Q: What does HSE06 give for Ca2HgP2 in No. 139 (on the lattice of Sr2HgP2)?
A: The mean distance to the nearest neighbour is 2.593 Å and the mean distance from the Ca site to its 5 nearest neighbours is 3.088 Å.

Q: What does r2SCAN give for ScZn3InO6 in No. 160 (on the lattice of ScZn3GaO6)?
A: The mean distance to the nearest neighbour is 1.943 Å and the mean distance from the In site to its 5 nearest neighbours is 2.011 Å.

Q: What does r2SCAN give for TiNbF6 in No. 225 (remark: doubtful)?
A: The mean distance to the nearest neighbour is 1.974 Å.

Task: estimate the r2SCAN result for ScCdNi4 in No. 216 (on the lattice of ScMnNi4).
Answer: mean distance to the nearest neighbour 2.510 Å and mean distance from the Cd site to its 16 nearest neighbours 2.820 Å

Task: estimate the r2SCAN result for Ti3Cr2 in No. 166 (on the lattice of Ti3Mo2).
Answer: mean distance to the nearest neighbour 2.547 Å and mean distance from the Cr site to its 8 nearest neighbours 2.692 Å

Q: What does PBEsol give for GaInSSe in R3m (on the lattice of ScInSSe)?
A: The mean distance to the nearest neighbour is 2.673 Å and the mean distance from the Ga site to its 6 nearest neighbours is 2.580 Å.

Q: What does HSE06 give for TlVF6 in No. 166 (on the lattice of TlTaF6)?
A: The mean distance to the nearest neighbour is 1.944 Å and the mean distance from the V site to its 6 nearest neighbours is 1.772 Å.

Task: estimate the r2SCAN result for WPt3 in Pm-3m (on the lattice of WNi3).
Answer: mean distance to the nearest neighbour 2.554 Å and mean distance from the Pt site to its 12 nearest neighbours 2.554 Å

Q: What does r2SCAN give for LaBi4AgS8 in No. 160 (on the lattice of LaIn4AgS8)?
A: The mean distance to the nearest neighbour is 2.549 Å and the mean distance from the Bi site to its first shell of neighbours is 2.686 Å.

Q: What does r²SCAN+D3(BJ) give for Hf3Se2 in No. 139 (+1.5% uniaxial strain along [110], other dimensions held)?
A: The mean distance to the nearest neighbour is 2.733 Å, the shortest distance from Se to its first shell of neighbours is 2.707 Å and the longest distance from Se to its first shell of neighbours is 2.838 Å.

Q: What does r2SCAN give for delafossite ScCuO2 in No. 166 (-3.6% uniaxial strain along [0001], other dimensions held)?
A: The mean distance to the nearest neighbour is 1.861 Å, the shortest distance from Sc to its first shell of neighbours is 2.096 Å and the longest distance from Sc to its first shell of neighbours is 2.096 Å.

Task: estimate the HSE06 result for MgBi2HfO6 in No. 146 (+1.5% shear strain between [11-20] and [0001]).
Answer: mean distance to the nearest neighbour 2.074 Å, shortest distance from O to its first shell of neighbours 2.019 Å and longest distance from O to its first shell of neighbours 2.654 Å

Q: What does r²SCAN+D3(BJ) give for TaWSe3Te in No. 156 (+3% shear strain between [0001] and [1-100])?
A: The mean distance to the nearest neighbour is 2.592 Å, the shortest distance from Ta to its first shell of neighbours is 2.560 Å and the longest distance from Ta to its first shell of neighbours is 2.769 Å.

Task: estimate the r2SCAN result for VMnFeSn in F-43m (on the lattice of TaMnFeSn) (remark: doubtful).
Answer: mean distance to the nearest neighbour 2.638 Å and mean distance from the V site to its 8 nearest neighbours 2.638 Å

Task: estimate the HSE06 result for LuInO3 in No. 74.
Answer: mean distance to the nearest neighbour 2.122 Å, lattice constant a 5.717 Å, lattice constant b 8.462 Å, lattice constant c 5.451 Å and mean distance from the In site to its 6 nearest neighbours 2.169 Å

Task: estimate the r2SCAN result for K4HClBr2 in No. 10 (+2.25% biaxial strain in the (001) plane, other dimensions held).
Answer: mean distance to the nearest neighbour 3.165 Å, shortest distance from Cl to its first shell of neighbours 3.176 Å and longest distance from Cl to its first shell of neighbours 3.176 Å

Q: What does r2SCAN give for ordered W0.5Mo0.5Al in No. 6 (on the lattice of WMoNi2)?
A: The mean distance to the nearest neighbour is 2.527 Å and the mean distance from the Al site to its 11 nearest neighbours is 2.625 Å.

Task: estimate the r2SCAN result for ordered Sn0.125Si0.875 in No. 146 (on the lattice of GeSi7).
Answer: mean distance to the nearest neighbour 2.344 Å and mean distance from the Sn site to its 4 nearest neighbours 2.558 Å

Task: estimate the r2SCAN result for W2Ni in No. 65 (on the lattice of W2Mo).
Answer: mean distance to the nearest neighbour 2.657 Å and mean distance from the Ni site to its 8 nearest neighbours 2.719 Å

Q: What does r2SCAN give for Hf3TaN4 in No. 25 (+2.25% uniaxial strain along [100], other dimensions held)?
A: The mean distance to the nearest neighbour is 2.237 Å, the shortest distance from Hf to its first shell of neighbours is 2.243 Å and the longest distance from Hf to its first shell of neighbours is 2.300 Å.

Task: estimate the r2SCAN result for Ba2TiS2Te2 in No. 139 (on the lattice of Ba2ZrS2Te2).
Answer: mean distance to the nearest neighbour 2.856 Å and mean distance from the Ti site to its 4 nearest neighbours 2.524 Å

Q: What does r2SCAN give for ordered In0.25Al0.75P in No. 38 (on the lattice of InAl3As4)?
A: The mean distance to the nearest neighbour is 2.472 Å and the mean distance from the P site to its 4 nearest neighbours is 2.505 Å.

Task: estimate the r2SCAN result for Ag2CdPbS2Se2 in No. 42 (+3.6% shear strain between [100] and [010]).
Answer: mean distance to the nearest neighbour 2.562 Å, shortest distance from Pb to its first shell of neighbours 2.572 Å and longest distance from Pb to its first shell of neighbours 2.661 Å

Task: estimate the r2SCAN result for CaPtSi2 in No. 194 (on the lattice of CaNiSi2).
Answer: mean distance to the nearest neighbour 2.504 Å and mean distance from the Pt site to its 6 nearest neighbours 2.374 Å